Q: What does transition-state theory on rev-vdW-DF2//r²SCAN+rVV10 give for the reaction N-H* + MoOCl4 → N-MoOCl3* + HCl on TiN(111) fully covered by NH groups sitting where the next N atoms would be (0.93 nm² surface unit cell, gas-phase pressure of 10 Pa) (remark: not checked against measurements; the path was followed in a higher electronic state)?
A: The Arrhenius activation energy for desorption of the gaseous product at 250 °C is 0.34 eV and the log10[k_des(product) (s⁻¹)] at 250 °C is 11.5.

Task: estimate the transition-state theory on r²SCAN+rVV10 result for the reaction Ru(EtCp)2 → C14H17Ru* + H* (by C-H scission, and then H2O leaves to the gas; Ru(EtCp)2 = bis(ethylcyclopentadienyl)ruthenium) at a full inhibitor layer of pyridine (bound by pyridine → pyridine*; 1.9 per nm²), less one molecule per cell, on disordered RuO2 layer on Ru(0001), with 3.8 OH per nm² (a model of ruthenium's native oxide) (1.57 nm² cell, gas at 10 Pa) (remark: not checked against measurements; one patch of a glass that a learned potential made; with estimated vibrations).
Answer: Arrhenius activation energy for desorption of the gaseous product at 250 °C 0.99 eV, log10(A_des / s⁻¹) for the gaseous product at 250 °C 13.3 and log10[k_des(product) (s⁻¹)] at 250 °C 3.8

Q: What does transition-state theory on ωB97M-V//r²SCAN+rVV10 give for the reaction C8H18O3P* + H2O → OctPO3H2 + OH* at a full inhibitor layer of octylphosphonic acid (bound by OctPO3H2 + OH* → PC8H18O3* + H2O; 4.1 per nm²) on amorphous SiO2 with 4.1 OH per nm² (1.45 nm² cell, gas at 10 Pa) (remark: r2SCAN+rVV10 missed its lab check on layers' densities and losses; one patch of a glass that a learned potential made; the reference surface relaxed to a lower form; the slab has a lower form)?
A: The Arrhenius activation energy for desorption of the gaseous product at 250 °C is 1.56 eV and the log10[k_des(product) (s⁻¹)] at 250 °C is 7.3.

Q: What does transition-state theory on rev-vdW-DF2//r²SCAN+rVV10 give for the reaction C5H7O2* + H2O → Hacac + OH* at a full inhibitor layer of acetylacetone (enol) (bound by Hacac → C5H7O2* + ½ H2; 2.4 per nm²) on bare Pt(111) (1.67 nm² cell, gas at 10 Pa) (remark: r2SCAN+rVV10 missed its lab check on layers' densities and losses; other bonds change too)?
A: The Arrhenius activation energy for desorption of the gaseous product at 250 °C is 0.65 eV and the log10[k_des(product) (s⁻¹)] at 250 °C is 12.1.

Q: What does transition-state theory on HSE06-D3(BJ)//r²SCAN+rVV10 give for the reaction Ru(tmm)(CO)3 → C7H5O3Ru* + H* (by C-H scission, and then H2O leaves to the gas; Ru(tmm)(CO)3 = tricarbonyl(trimethylenemethane)ruthenium) at a full inhibitor layer of (dimethylamino)trimethylsilane (bound by SiMe3(NMe2) + H* → SiC3H9* + C2H7N; 2.8 per nm²) on wurtzite CoO(0001) with 5.7 bridging OH per nm² (a model of cobalt's native oxide) (1.40 nm² cell, gas at 10 Pa) (remark: not checked against measurements; with estimated vibrations)?
A: The Arrhenius activation energy for desorption of the gaseous product at 250 °C is 1.12 eV and the log10[k_des(product) (s⁻¹)] at 250 °C is 6.0.

Task: estimate the transition-state theory on optB88-vdW//r²SCAN+rVV10 result for the reaction C11H19O2* + H2 → Hthd + H* at a full inhibitor layer of 2,2,6,6-tetramethyl-3,5-heptanedione (enol) (bound by Hthd → C11H19O2* + ½ H2; 1.3 per nm²) on clean Mo(110) (1.54 nm² surface unit cell, gas-phase pressure of 10 Pa) (remark: r2SCAN+rVV10 missed its lab check on layers' densities and losses).
Answer: Arrhenius activation energy for desorption of the gaseous product at 250 °C 2.64 eV and log10[k_des(product) (s⁻¹)] at 250 °C -5.5

Q: What does transition-state theory on HSE06-D3(BJ)//r²SCAN+rVV10 give for the reaction [C2H5S2]* + Ru(tmm)(CO)3 → [C2H5S2]Ru(tmm)(CO)2* + CO (Ru(tmm)(CO)3 = tricarbonyl(trimethylenemethane)ruthenium) at a full inhibitor layer of 1,2-ethanedithiol (bound by ethanedithiol + NH2* → C2H5S2* + NH3; 3.4 per nm²) on amorphous Si3N4 with surface densities of 4.3 NH2 and 4.3 NH per nm² (1.16 nm² surface unit cell, gas-phase pressure of 10 Pa) (remark: not checked against measurements; its edge-sharing tetrahedra may be unusually reactive; one patch of a glass that a learned potential made; the reference layer relaxed to a lower form; the slab has a lower form; with estimated vibrations)?
A: The Arrhenius activation energy for desorption of the gaseous product at 250 °C is 0.13 eV and the log10[k_des(product) (s⁻¹)] at 250 °C is 13.0.

Q: What does transition-state theory on HSE06-D3(BJ)//r²SCAN+rVV10 give for the reaction [C6H6N]* + GaCl3 → Cl* + [C6H6N]GaCl2 at a full inhibitor layer of aniline (bound by aniline + OH* → C6H6N* + H2O; 4.2 per nm²) on OH-terminated amorphous HfO2 (6.7 OH nm⁻²) (1.19 nm² surface unit cell, gas-phase pressure of 10 Pa) (remark: not checked against measurements; in the adsorbed product the ligand only bridges to the surface; one patch of a glass that a learned potential made; with estimated vibrations)?
A: The Arrhenius activation energy for desorption of the gaseous product at 250 °C is 1.16 eV and the log10[k_des(product) (s⁻¹)] at 250 °C is 8.4.

Q: What does transition-state theory on r²SCAN+rVV10 give for the reaction Ru(PhEt)(Et-chd) → Ru(PhEt)* + Et-chd (Ru(PhEt)(Et-chd) = (1-ethyl-1,4-cyclohexadiene)(ethylbenzene)ruthenium) on a-Al2O3 (F coverage: 7.2 nm⁻²) (1.11 nm² surface unit cell, gas-phase pressure of 10 Pa) (remark: not checked against measurements; one patch of a glass that a learned potential made; the slab has a lower form)?
A: The Arrhenius activation energy for desorption of the gaseous product at 250 °C is 0.38 eV, the log10(A_des / s⁻¹) for the gaseous product at 250 °C is 16.3 and the log10[k_des(product) (s⁻¹)] at 250 °C is 12.6.

Task: estimate the transition-state theory on HSE06-D3(BJ)//r²SCAN+rVV10 result for the reaction O-H* + MoCl5 → O-MoCl4* + HCl at a full inhibitor layer of trimethoxy(propyl)silane (bound by Si(nPr)(OMe)3 + H* → SiC5H13O2* + CH4O; 2.0 per nm²) on amorphous WO3 with 4.1 OH/nm² (model of the native oxide on W) (1.46 nm² surface unit cell, gas-phase pressure of 10 Pa) (remark: not checked against measurements; a surface atom is drawn up, over an unknown barrier; one patch of a glass that a learned potential made; with estimated vibrations).
Answer: Arrhenius activation energy for desorption of the gaseous product at 400 °C 0.57 eV and log10[k_des(product) (s⁻¹)] at 400 °C 10.5

Task: estimate the transition-state theory on rev-vdW-DF2//r²SCAN+rVV10 result for the reaction Ru(cymene)(chd·H)* + H2 → Ru(chd·H)(H2)* + cymene (with the co-reactant's H-H bond parted) on AlN(0001), with NH2 on three in four of the top Al atoms and NH3 on the rest, carrying the product of N-H* + Ru(cymene)(chd) → N-Ru(cymene)(chd·H)* (1.00 nm² surface unit cell, gas-phase pressure of 10 Pa) (remark: not checked against measurements; the polar slab has an unscreened field; the precursor's own reaction is doubtful; the reference surface relaxed to a lower form).
Answer: Arrhenius activation energy for desorption of the gaseous product at 250 °C 0.53 eV and log10[k_des(product) (s⁻¹)] at 250 °C 12.3

Task: estimate the transition-state theory on optB88-vdW//r²SCAN+rVV10 result for the reaction N-H* + Hf(MeCp)2Me(OMe) → N-Hf(MeCp)2(OMe)* + CH4 (Hf(MeCp)2Me(OMe) = methoxo(methyl)bis(methylcyclopentadienyl)hafnium) on Si(100)-(2×1), with one NH2 and one H on each dimer, and every NH2 on the same side of the row (1.18 nm² cell, gas at 10 Pa) (remark: not checked against measurements).
Answer: Arrhenius activation energy for desorption of the gaseous product at 250 °C 0.03 eV and log10[k_des(product) (s⁻¹)] at 250 °C 12.5

Q: What does transition-state theory on rev-vdW-DF2//r²SCAN+rVV10 give for the reaction O-H* + HfCl4 → O-HfCl3* + HCl on GaN(0001) with θ(OH) = 0.75 and θ(H2O) = 0.25 per top-layer Ga atom (1.05 nm² surface unit cell, gas-phase pressure of 10 Pa) (remark: not checked against measurements; other bonds change too; the polar slab has an unscreened field; the slab has a lower form)?
A: The Arrhenius activation energy for desorption of the gaseous product at 250 °C is 0.26 eV and the log10[k_des(product) (s⁻¹)] at 250 °C is 11.9.

Task: estimate the transition-state theory on HSE06-D3(BJ)//r²SCAN+rVV10 result for the reaction Ru(acac)(CO)2* + H2 → RuH(CO)2* + Hacac on Cu2O(100) with 5.6 bridging OH per nm² (a model of copper's native oxide), carrying the product of O-H* + Ru(acac)2(CO)2 → O-Ru(acac)(CO)2* + Hacac (1.43 nm² surface unit cell, gas-phase pressure of 10 Pa) (remark: not checked against measurements; the precursor's own reaction is doubtful; the reference surface relaxed to a lower form; the surface rearranged as it relaxed).
Answer: Arrhenius activation energy for desorption of the gaseous product at 250 °C 1.60 eV and log10[k_des(product) (s⁻¹)] at 250 °C 4.3

Q: What does transition-state theory on optB88-vdW//r²SCAN+rVV10 give for the reaction O-H* + Hf(MeCp)2Me(OMe) → O-Hf(MeCp)2Me* + MeOH (Hf(MeCp)2Me(OMe) = methoxo(methyl)bis(methylcyclopentadienyl)hafnium) on amorphous InGaZnO4 with 6.9 OH per nm² (1.16 nm² cell, gas at 10 Pa) (remark: not checked against measurements; one patch of a glass that a learned potential made; the slab has a lower form; with estimated vibrations)?
A: The Arrhenius activation energy for desorption of the gaseous product at 250 °C is 1.03 eV and the log10[k_des(product) (s⁻¹)] at 250 °C is 7.2.

Task: estimate the transition-state theory on optB88-vdW//r²SCAN+rVV10 result for the reaction Ge-H* + HfCl4 → Ge-Cl* + HfHCl3 on H-capped germanium (100)-(2×1) surface, one H on each atom of the dimers (1.28 nm² surface unit cell, gas-phase pressure of 10 Pa) (remark: not checked against measurements).
Answer: Arrhenius activation energy for desorption of the gaseous product at 250 °C 0.68 eV and log10[k_des(product) (s⁻¹)] at 250 °C 10.9